DFT results

formula  space group  functional  ΔH_f [eV atom⁻¹]
ordered Ga0.75Al0.25N  Cm, no. 8  LDA  -1.07